Simulation summary

Crystal & Symmetry & System & Functional & Result \\
\hline
KNa2MgH5 & Immm & - & r2SCAN & lowest zone-center optical phonon frequency (negative if imaginary) 109.1 cm⁻¹; mean high-frequency relative permittivity 2.958; static refractive index n(0) averaged over directions 1.720 \\
CuAu-type copper indium sulfide & - & +3% equibiaxial strain in (110), other strain components zero & PBEsol & lowest zone-center optical phonon frequency (negative if imaginary) 69.98 cm⁻¹ \\